DFT results

SrIrIn4 (Pmma), electrons
functional: r2SCAN + SOC
remark: The undoped crystal's own electrons and holes change the coefficient by 10 μV/K or more up to 10²¹ per cm³ at 300 K, up to 10²¹ at 600 K and up to 10²¹ at 900 K, and the second set's often at heavier doping and lower temperature too. Those values, of which some even have their sign reversed, hang on the overlap, and on giving electrons and holes the same relaxation time
900 K Seebeck coefficient when doped to 1e+18 carriers per cubic centimeter: 7 μV K⁻¹
900 K Seebeck coefficient when doped to 1e+19 carriers per cubic centimeter: 7 μV K⁻¹
900 K Seebeck coefficient when doped to 1e+20 carriers per cubic centimeter: 8 μV K⁻¹
900 K Seebeck coefficient when doped to 1e+21 carriers per cubic centimeter: 9 μV K⁻¹

LaTe2 (Pma2), electrons
functional: r2SCAN + SOC
remark: The undoped crystal's own electrons and holes change the coefficient by 10 μV/K or more up to 10²⁰ per cm³ at 300 K, up to 10²⁰ at 600 K and up to 10²¹ at 900 K, and the second set's often at heavier doping and lower temperature too. Those values, of which some even have their sign reversed, hang on the overlap, and on giving electrons and holes the same relaxation time. r2SCAN can close a real gap. HSE06 gives these bands no gap
900 K Seebeck coefficient when doped to 1e+20 carriers per cubic centimeter: 48 μV K⁻¹

51R-SiC (R3m), holes
functional: r2SCAN + SOC
900 K Seebeck coefficient when doped to 1e+18 carriers per cubic centimeter: 743 μV K⁻¹
900 K Seebeck coefficient when doped to 1e+19 carriers per cubic centimeter: 545 μV K⁻¹
900 K Seebeck coefficient when doped to 1e+21 carriers per cubic centimeter: 164 μV K⁻¹

KZn2(BO3)Br2 (R32, rhombohedral), positive charge carriers (holes)
functional: HSE06 + SOC
900 K Seebeck coefficient when doped to 1e+18 carriers per cubic centimeter: 796 μV K⁻¹
900 K Seebeck coefficient when doped to 1e+19 carriers per cubic centimeter: 598 μV K⁻¹
900 K Seebeck coefficient when doped to 1e+20 carriers per cubic centimeter: 400 μV K⁻¹
900 K Seebeck coefficient when doped to 1e+21 carriers per cubic centimeter: 213 μV K⁻¹